DFT results

formula	space group	system	theory	remark	result	experiment
SrAgCrTe3	P21/m	(001) face, d_slab = 9.4 Å	PBEsol+SOC	-	calculated band-gap energy 0.00 eV	-
Hf5S5Se3Te2	Cm	sheet, layer count 1	HSE06+D3	-	calculated band-gap energy 0.74 eV	-
TaNi2Al5	I4/mmm	-	r²SCAN+rVV10	-	volume per atom 13.7 A^3/atom	-
Cs2AuMnBr6	I4/mmm	(100) face, d_slab = 3.9 Å	r2SCAN	-	surface energy per unit area 0.14 J m-2	-
HfSnS2Te2	P-3m1	substitutional Se on the S site, on 1 of 8 sublattice sites	HSE06+D3(BJ)	-	average DOS within approximately ±0.4 eV of the Fermi level 0.136 states/eV per atom	-
K3ScH2F4	C2/m	-	evGW0@PBEsol	-	calculated band-gap energy 7.90 eV	-
lead monoxide	Pnma	sheet, 2L	r²SCAN+rVV10	-	cleaving energy 0.36 J m-2	-
CdSbO2F	P21/m	sheet, layer count 1	r²SCAN+D4	-	electron affinity (EA) 3.49 eV	-
ordered Hf0.6Zr0.4Se2	-	neutral Se monovacancy (site 3 of 5) in a sheet, 30-atom supercell	optB86b-vdW	doubtful: the moment doesn't fit the electron count, so bands are partly filled on this k-mesh	total spin moment m_s of the cell 0.667 μ_B; max. atomic spin moment m_s 0.065 μ_B	-
MgHg2Zn2Se5	I-4m2	(100) surface, 4.2 Å film	r2SCAN	-	electron affinity (EA) 3.80 eV	-
Mg2CdZn2O5	C2	-	PBEsol	-	calculated widest gap in the density of states around E_F 1.217 eV; calculated energy gap between occupied and unoccupied states 1.217 eV	-
1T-PtSe2	P-3m1	sheet, 4 layers	rev-vdW-DF2	-	vacuum work function 5.00 eV	-
Ca2MgSe3	Immm	substitutional As on the Se site (site 2 of 2), on 1 of 15 sublattice sites	LDA	doubtful: the moment doesn't fit the electron count, so bands are partly filled on this k-mesh	calculated widest gap in the density of states around E_F 1.640 eV; calculated energy gap between occupied and unoccupied states 0.000 eV	-
AgCd2AlO4	I-42m	(100) face, d_slab = 7.6 Å	LDA	-	ionisation energy 6.79 eV	-
beryllium selenide	P-3m1	-	HSE06+D3	-	cell length a 3.619 Å; cell length c 6.488 Å; crystallographic density D_x 3.971 g/cm^3; mean nearest-neighbour distance 2.213 Å; average bond length from Se to its 4 closest atoms 2.234 Å	BeSe (sphalerite, F-43m): density = 4.315 g/cm³
Rb2RuCl5Br	I4mm	(100) face, d_slab = 10.6 Å	HSE06	-	ionisation energy 7.09 eV	-
ScZr8	I4/mmm	-	PBEsol	-	E_form 0.03 eV per atom	-
NiAgPd2In	Cm	-	PBEsol	-	magnetization M 0.18 μB per atom	-
Ca2RhAl3	R-3m	substitutional Ta on the Ca site, on 1 of 8 sublattice sites	r2SCAN	-	energy of substitution 1.25 eV	-
Ga2Al2NP3	Cm	(010) face, d_slab = 7.3 Å	WC	-	electron affinity (EA) 3.99 eV	-
KZnP	P63/mmc	-	HSE06	-	E_form -0.52 eV per atom	-
Ba2Ag4BiAs3	P-4m2	neutral Kr interstitial defect, pure-element reservoirs, 30-atom supercell	PET-OMat-S (machine-learned potential)	-	E_f 3.37 eV	-
ZnSb2	P21/c	(001) face, d_slab = 8.6 Å	BEEF-vdW	-	calculated minimum direct energy gap 0.650 eV	-
Bi4Si3O12	I-43d	Be substituting for Si, 1 in 6	r²SCAN+rVV10	-	total spin moment m_s of the cell 2 μ_B; max. atomic spin moment m_s 0.147 μ_B	-
ZnGeN2	R3m	(11-20) surface, 9.6 Å film	PBEsol	-	calculated minimum direct energy gap 0.306 eV	bulk ZnGeN2 (orthorhombic, Pna21): band gap = 3.3 eV (direct)
ZrFeGa	P-62m	-	MACE-MPA-0 (machine-learned potential)	-	E_form -0.37 eV per atom	-
CoNi3Cu2	Pmn21	(100) face, d_slab = 3.7 Å	HSE06	-	average DOS within approximately ±0.2 eV of the Fermi level 0.201 states/eV per atom; max. atomic spin moment m_s 2.217 μ_B	-
Mg4Rh3Ni	R-3m	-	PBEsol	-	average DOS within approximately ±0.4 eV of the Fermi level 0.644 states/eV per atom	-
BaCaPb	Pnma	substitutional In on the Pb site, on 1 of 8 sublattice sites	r2SCAN	-	calculated energy gap between occupied and unoccupied states 0.000 eV	-
La2PtAuZn4	Amm2	Ni substituting for Pt, 1 in 4	PBEsol	-	average DOS within approximately ±0.4 eV of the Fermi level 0.565 states/eV per atom	-
NiCu7	P2/m	neutral Ni monovacancy, 32-atom supercell, Ni-rich conditions	r2SCAN	-	E_f 1.27 eV	-
Zr2TiSiO8	Pm	-	r2SCAN	-	volume per atom 12.0 A^3/atom	-